Calculated properties

Q: What does r2SCAN+rVV10 give for C₁₉H₁₄NP in No. 2?
A: The mean Bader charge on carbon atoms is -0.07 e, the mean Bader charge on hydrogen atoms is 0.07 e, the mean Bader charge on phosphorus atoms is 1.70 e and the mean Bader charge on nitrogen atoms is -1.27 e.

Task: estimate the r2SCAN result for Pd₄Pt₃ in No. 12.
Answer: mean Bader charge on palladium atoms 0.07 e and mean Bader charge on platinum atoms -0.09 e

Task: estimate the r2SCAN result for PdP₃O₉ in No. 9.
Answer: mean Bader charge on palladium atoms 1.54 e, mean Bader charge on phosphorus atoms 3.89 e and mean Bader charge on oxygen atoms -1.47 e

Q: What does r2SCAN+rVV10 give for C17H12ClNO in P-1?
A: The mean Bader charge on carbon atoms is 0.09 e, the mean Bader charge on hydrogen atoms is 0.11 e, the mean Bader charge on oxygen atoms is -1.25 e, the mean Bader charge on nitrogen atoms is -1.34 e and the mean Bader charge on chlorine atoms is -0.27 e.

Q: What does r2SCAN give for CrFe₁₄Zn in No. 65?
A: The mean Bader charge on chromium atoms is 0.45 e, the mean Bader charge on iron atoms is -0.02 e and the mean Bader charge on zinc atoms is -0.14 e.

Task: estimate the r2SCAN+rVV10 result for C₁₄H₁₃IN₂O₃ in No. 2.
Answer: mean Bader charge on carbon atoms 0.17 e, mean Bader charge on hydrogen atoms 0.07 e, mean Bader charge on oxygen atoms -0.96 e, mean Bader charge on nitrogen atoms -0.29 e and mean Bader charge on iodine atoms 0.18 e

Q: What does r2SCAN+rVV10 give for CsLiPuS3 in P21/m?
A: The mean Bader charge on cesium atoms is 0.82 e, the mean Bader charge on lithium atoms is 0.87 e, the mean Bader charge on plutonium atoms is 1.96 e and the mean Bader charge on sulfur atoms is -1.22 e.

Task: estimate the r2SCAN result for Au₂ZrGa in No. 139.
Answer: mean Bader charge on gold atoms -0.92 e, mean Bader charge on zirconium atoms 1.74 e and mean Bader charge on gallium atoms 0.11 e

Task: estimate the r2SCAN result for Hf₄ON in No. 109.
Answer: mean Bader charge on hafnium atoms 0.88 e, mean Bader charge on oxygen atoms -1.52 e and mean Bader charge on nitrogen atoms -2.00 e

Task: estimate the r2SCAN+rVV10 result for K₅Te₃ in No. 87.
Answer: mean Bader charge on potassium atoms 0.77 e and mean Bader charge on tellurium atoms -1.28 e

Q: What does r2SCAN+rVV10 give for Y₈AuTe₄Se₃ in No. 166?
A: The mean Bader charge on yttrium atoms is 1.70 e, the mean Bader charge on gold atoms is -2.67 e, the mean Bader charge on tellurium atoms is -1.48 e and the mean Bader charge on selenium atoms is -1.67 e.

Task: estimate the r2SCAN result for Ba₇Sc(BO₃)₆ in No. 148.
Answer: mean Bader charge on barium atoms 1.63 e, mean Bader charge on scandium atoms 2.15 e, mean Bader charge on boron atoms 2.39 e and mean Bader charge on oxygen atoms -1.55 e

Task: estimate the r2SCAN+rVV10 result for K₃Bi₂PuSe₆ in No. 12.
Answer: mean Bader charge on potassium atoms 0.80 e, mean Bader charge on bismuth atoms 1.20 e, mean Bader charge on plutonium atoms 1.74 e and mean Bader charge on selenium atoms -1.09 e

Q: What does r2SCAN give for Sr₂Ni₃Si₂ in No. 51?
A: The mean Bader charge on strontium atoms is 1.29 e, the mean Bader charge on nickel atoms is -0.52 e and the mean Bader charge on silicon atoms is -0.50 e.

Q: What does r2SCAN give for Cs₂NaSbF₆ in No. 166?
A: The mean Bader charge on cesium atoms is 0.92 e, the mean Bader charge on sodium atoms is 0.90 e, the mean Bader charge on antimony atoms is 2.22 e and the mean Bader charge on fluorine atoms is -0.83 e.

Task: estimate the r2SCAN result for Ta₂AuAl in No. 47.
Answer: mean Bader charge on tantalum atoms 0.42 e, mean Bader charge on gold atoms -1.60 e and mean Bader charge on aluminum atoms 0.77 e

Q: What does r2SCAN give for TiCu₂ in No. 63?
A: The mean Bader charge on titanium atoms is 1.27 e and the mean Bader charge on copper atoms is -0.63 e.

Task: estimate the r2SCAN+rVV10 result for TaTe2 in R3m.
Answer: mean Bader charge on tantalum atoms 1.30 e and mean Bader charge on tellurium atoms -0.65 e

Task: estimate the r2SCAN+U result for Rb₂MoF₇ in No. 31.
Answer: mean Bader charge on rubidium atoms 0.93 e, mean Bader charge on molybdenum atoms 2.97 e and mean Bader charge on fluorine atoms -0.69 e

Q: What does r2SCAN give for CaFeB₄ in No. 55?
A: The mean Bader charge on calcium atoms is 1.35 e, the mean Bader charge on iron atoms is 0.52 e and the mean Bader charge on boron atoms is -0.47 e.

Task: estimate the r2SCAN result for Ba₂Pd₅P₄ in No. 69.
Answer: mean Bader charge on barium atoms 1.33 e, mean Bader charge on palladium atoms -0.19 e and mean Bader charge on phosphorus atoms -0.42 e

Q: What does r2SCAN give for TiMo₄ in No. 166?
A: The mean Bader charge on titanium atoms is 1.22 e and the mean Bader charge on molybdenum atoms is -0.30 e.

Q: What does r2SCAN give for K₂LiCdF₆ in No. 225?
A: The mean Bader charge on potassium atoms is 0.90 e, the mean Bader charge on lithium atoms is 0.92 e, the mean Bader charge on cadmium atoms is 1.62 e and the mean Bader charge on fluorine atoms is -0.72 e.

Q: What does r2SCAN give for Cs₈Au₅H in No. 82?
A: The mean Bader charge on cesium atoms is 0.71 e, the mean Bader charge on gold atoms is -0.97 e and the mean Bader charge on hydrogen atoms is -0.79 e.

Q: What does r2SCAN+rVV10 give for C₁₂H₈FN₂O₂V in No. 2?
A: The mean Bader charge on nitrogen atoms is -1.34 e, the mean Bader charge on hydrogen atoms is 0.11 e, the mean Bader charge on vanadium atoms is 2.27 e, the mean Bader charge on carbon atoms is 0.17 e, the mean Bader charge on oxygen atoms is -0.91 e and the mean Bader charge on fluorine atoms is -0.69 e.

Q: What does r2SCAN give for CrMnCoGe in No. 216?
A: The mean Bader charge on chromium atoms is 0.46 e, the mean Bader charge on manganese atoms is 0.37 e, the mean Bader charge on cobalt atoms is -0.26 e and the mean Bader charge on germanium atoms is -0.57 e.

Q: What does r2SCAN+rVV10 give for CaAg₂SiTe₄ in No. 23?
A: The mean Bader charge on silver atoms is 0.16 e, the mean Bader charge on calcium atoms is 1.52 e, the mean Bader charge on silicon atoms is 0.87 e and the mean Bader charge on tellurium atoms is -0.68 e.

Task: estimate the r2SCAN result for Zr3ZnC2 in P63/mmc.
Answer: mean Bader charge on zirconium atoms 1.76 e, mean Bader charge on zinc atoms -1.04 e and mean Bader charge on carbon atoms -2.12 e

Q: What does r2SCAN give for ordered Zr₀.₈Ti₀.₂N in No. 87?
A: The mean Bader charge on zirconium atoms is 2.01 e, the mean Bader charge on titanium atoms is 1.73 e and the mean Bader charge on nitrogen atoms is -1.96 e.

Task: estimate the r2SCAN result for LaLuO₃ in No. 62.
Answer: mean Bader charge on lanthanum atoms 2.11 e, mean Bader charge on lutetium atoms 2.16 e and mean Bader charge on oxygen atoms -1.42 e

Task: estimate the r2SCAN result for La6Zn5 in Immm.
Answer: mean Bader charge on lanthanum atoms 1.03 e and mean Bader charge on zinc atoms -1.23 e

Q: What does r2SCAN+U give for LiAc3Co2O9 in P-3m1?
A: The mean Bader charge on lithium atoms is 0.90 e, the mean Bader charge on cobalt atoms is 1.65 e, the mean Bader charge on actinium atoms is 2.29 e and the mean Bader charge on oxygen atoms is -1.23 e.